Cd₄SSe₃ in #25 by PET-OMat-S+D3(BJ) (machine-learned potential) => volume 27.8 Å³ per atom